Simulation summary

Q: What does GW (G₀W₀@r2SCAN) give for trigonal SnGeSi$_4$ (P3m1, No. 156) (external pressure of 2 GPa)?
A: The computed smallest direct gap is 1.071 eV.

Q: What does r²SCAN give for rhombohedral ordered Zr$_{0.5}$Ti$_{0.5}$N (R$\bar{3}$m, No. 166)?
A: The density of states within about 0.2 eV of the Fermi level is 0.392 states/eV per atom, the mean Fermi velocity is 6.817 10⁵ m/s, the Drude plasma energy (mean over directions) is 7.422 eV, the Drude plasma energy (in the basal plane) is 7.365 eV, the Drude plasma energy (along c) is 7.535 eV and the resistivity times mean free path, ρλ (mean over directions) is 7.026 10⁻¹⁶ Ω m².